Simulation summary

CaLa₂Ga₃ (P4/mmm, no. 123); r2SCAN; density of states within about 0.2 eV of the Fermi energy 0.679 states/eV per atom
Mo₂Ru₃Ni (P6̄m2, no. 187); PBEsol+DMFT; maximum PM-phase persistent d-shell moment 0.253 μ_B; highest instantaneous on-site magnetic moment of the d electrons 1.760 μ_B; m*/m_band 1.346
Sc₃Zr (Cmmm, no. 65); PBEsol (remark: without LO-TO splitting); ω_max(Γ) 201 cm⁻¹
CaMgTl₂BrCl₅ (P1, no. 1), pressure: 1 GPa; PBEsol; calculated smallest direct gap 3.578 eV
RhAg₄ (I4/m, no. 87), under uniaxial strain of +1.2% in the [001] direction; PET-OMat-S (machine-learned potential); lowest q = 0 optical phonon frequency ν_opt (minus sign if imaginary) 101.6 cm⁻¹
CdAlSbS (R3m, no. 160); B1WC; calculated smallest direct gap 1.035 eV
W₄NiGaC₂ (P6̄m2, no. 187); r²SCAN+rVV10; average volume per atom 12.8 A^3/atom
MgAl₂TiO₆ (R3, no. 146), under uniaxial strain of -1.2% in the [0001] direction; DD-RSH-CAM; calculated E_gap 7.29 eV
SrAl₂C₂ (P3̄m1, no. 164), biaxial ε∥ = +0.8%, (0001) plane; r2SCAN; average volume per atom 14.3 A^3/atom
BeZn₅S₃Te₃ (P3m1, no. 156); PET-OMAD-S (machine-learned potential); elastic stiffness constant C44 18.32 GPa; polycrystalline Poisson's ratio ν (Hill average) 0.307; polycrystalline longitudinal sound velocity 4.361 km/s; transverse sound velocity vt of the polycrystalline aggregate 2.299 km/s; Debye temperature from elastic constants 271.0 K
P₂Se₅ (Fdd2, no. 43), in the unit cell of As₂Se₅; PBEsol (remark: without LO-TO splitting); ω_max(Γ) 400 cm⁻¹
Si-III, biaxial ε∥ = -1%, (001) plane; PBEsol (remark: without LO-TO splitting); ω_max(Γ) 472 cm⁻¹ [experiment: unstrained Si (diamond, Fd-3m): highest zone-centre phonon 520.2 cm⁻¹ (single crystal, 298 K, Raman scattering)]
Nb₂O₃ (C2/c, no. 15); HSE06; density of states within about 0.2 eV of the Fermi energy 0.156 states/eV per atom
Zr₂MoAu (P4/mmm, no. 123), +0.75% shear deformation between [100] and [001]; PBEsol; density of states within about 0.2 eV of the Fermi energy 0.786 states/eV per atom; mean Fermi speed 3.953 10⁵ m/s; E_strained − E_unstrained 0.113 meV atom⁻¹; τ 0.270 GPa
RbGaBrCl₂ (P1, no. 1); HSE06 (remark: doubtful: it includes the strain energy of another functional's geometry); mixing energy relative to RbGaCl₃ and RbGaBr₃ in the C2/m structure 0.351 meV atom⁻¹
CaScSe₂ (P4/mmm, no. 123), in the unit cell of CaYSe₂; revTPSS; density of states within about 0.2 eV of the Fermi energy 0.473 states/eV per atom; mean Fermi speed 5.080 10⁵ m/s